Calculated properties

Calculations on zinc polonide (ZnPo) in No. 216 with DFT (PBEsol) (remark: without LO-TO splitting) yield a highest phonon wavenumber at q = 0 (without LO–TO splitting) of 160 cm-1. With SOGGA, we obtain for BaKSb in No. 216 (remark: without LO-TO splitting) a highest phonon wavenumber at q = 0 (without LO–TO splitting) of 118 cm-1.